First-principles data

Crystal	Symmetry	System	Theory	Remark	Result
WGeSi	I4mm	-	PBEsol	-	elastic constant C13 102.9 GPa; elastic constant C33 456.2 GPa; elastic constant C44 177.7 GPa
sodium lithium niobium bromide (NaLiNb2Br12)	#7	free-standing 2D crystal, 1 layer	r²SCAN+rVV10	-	calculated band gap 1.7 eV
palladium nickel silicide (PdNiSi2)	#31	-	MACE-MPA-0 (machine-learned potential)	-	volume 13 Å³ per atom
rocksalt hafnium(IV) carbide	#225	neutral interstitial Hf, 32-atom cell, Hf-rich	PBE	-	formation energy 10.3 eV
Mo2C	Pbcn	-	r²SCAN	-	density of states within about 0.4 eV of the Fermi level 0.522 states/eV per atom
ThS	Fm-3m	(110) surface, 8.0 Å film	PBEsol	doubtful	density of states within about 0.2 eV of the Fermi level 1.249 states/eV per atom
Li4H8O4BrCl3	Pm	-	PBEsol	-	mean distance from Cl to its 2 nearest neighbours 2.135 Å; mean distance from Br to its 2 nearest neighbours 2.215 Å
C15 Fe2Hf	-	neutral vacant Hf site, 24-atom cell	PBE	-	density of states within about 0.4 eV of the Fermi level 0.890 states/eV per atom; spin polarisation near the Fermi level -1.99 %; net spin moment of the cell 24.43 μB; largest spin moment on one atom 1.967 μB
CaZn3O4	Amm2	(010) surface, 11.8 Å film	rigid-ion Morse (force field)	doubtful: the cells may differ in a second way, such as a distortion that only some of them made, so their differences needn't come from the stated change	surface energy 0.8 J/m²
Co-Pt-Al compound CoPtAl2	#26	(010) surface plane, 20.6 Å film	r²SCAN	-	density of states within about 0.2 eV of the Fermi level 0.642 states/eV per atom
cadmium zirconium nitride (CdZrN2)	#166	C at the N position, 1 in 14	LDA	doubtful: it includes the strain energy of another functional's geometry	substitution energy 3.9 eV
perovskite potassium trifluoromagnesate	-	Na at the K position, 1 in 7	PET-OMat-S+D3(BJ) (machine-learned potential)	-	substitution energy 0.6 eV